First-principles data

According to DFT (LDA), Sc2SbSe (R-3m) (-3.6% biaxial strain in the (11-20) plane) has a density of states within about 0.2 eV of the Fermi level of 0.490 states/eV per atom and a mean Fermi velocity of 4.856 10⁵ m/s.